Simulation summary

Within PBEsol on HSE06 geometries, a manganese-on-indium substitution (Mn_In) in c-In2O3 (charge 0, spin 2, on the In site with 6 O at a mean 2.19 Å, about C2 symmetry, nucleus: In with 6 O at 2.10 to 2.23 Å, 3.87 Å from the atom with the most spin, mean of 2 alike) (remark: the isotropic part lacks core polarization) is found to have an A_iso(¹¹⁵In) of 32.6 MHz and a ¹¹⁵In dipolar hyperfine coupling T (A∥ = A_iso + 2T) of 0.44 MHz.
A vacant zinc site (Va_Zn) in monoclinic ZnGaInO4 (P2/m) (Ga and Zn ordered in rows, charge +1, spin 1/2, about C1 symmetry, nucleus: In with 6 O at 2.15 to 2.23 Å, 4.69 Å from the atom with the most spin) was studied in DFT-HSE06 (remark: the state is in doubt; the isotropic part lacks core polarization), where its A_iso(¹¹⁵In) equals -7.26 MHz and its ¹¹⁵In dipolar hyperfine coupling T (A∥ = A_iso + 2T) equals 0.20 MHz.